formula & system & method & mean Bader charge of Eu [e] \\
\hline
monoclinic (P21/c) HfO2 with Eu on 12.5% of the cation sites and compensating vacancies on 3.12% of the O sites & stress-free, one quasi-random Hf28Eu4O62 cell & r2SCAN+rVV10 & 2.21 \\